formula; symmetry; case; theory; remark; result; expt.
RuCo4Cu; C2/m; -; PBEsol; doubtful: it includes the strain energy of another functional's geometry; formation energy 0.17 eV per atom; -
Ti2CN; P4/mmm; +2% biaxial strain in the (001) plane; PBE; -; "density of states at the Fermi level 0.344 states/eV per atom; mean Fermi velocity 5.699 10⁵ m/s; energy relative to the unstrained cell 14.71 meV/atom; mean in-plane stress, positive in tension 11.04 GPa"; -
S; P3121; -; PBEsol; -; "density 2.150 g/cm³; mean distance to the nearest neighbour 2.074 Å; lattice constant a 4.416 Å; lattice constant c 4.397 Å; mean distance from the S site to its 2 nearest neighbours 2.074 Å"; S (S8 molecular solid, Fddd): density = 2.07 g/cm³ (298 K)
HfZrS4; P2/m; -; PBEsol; -; hole mass (harmonic mean over directions) 0.618 m_e; -
Ta7Mn3B8; P6/mmm; -; PBE; -; largest spin moment on one atom 0.940 μB; -
Ti2SiGeO8; Imm2; (001) plane strained biaxially by -1%; rigid-ion Morse (force field); -; "energy relative to the unstrained cell 2.693 meV/atom; mean in-plane stress, positive in tension -4.573 GPa"; -
BaReO3; P63mc; (0001) plane strained biaxially by +2%; PET-OMAD-S (machine-learned potential); -; volume 15.6 Å³ per atom; -
RuCoAl2; I4/mmm; uniaxial [100] strain of -1%; PBEsol; -; "density of states within about 0.2 eV of the Fermi level 0.511 states/eV per atom; energy relative to the unstrained cell 1.248 meV/atom; uniaxial stress, positive in tension -3.149 GPa"; -
WNbS3Se; P3m1; in the unit cell of WVS3Se; PBE; -; density of states within about 0.2 eV of the Fermi level 0.429 states/eV per atom; -
Sr2OCl2; Cmmm; -; PBEsol; -; volume 23.2 Å³ per atom; -
CrMn3O8; P63mc; -; PBE+U; -; largest spin moment on one atom 3.200 μB; -
TaNb5N6; R32; at a pressure of 6 GPa; PBE; -; density of states within about 0.4 eV of the Fermi level 0.116 states/eV per atom; -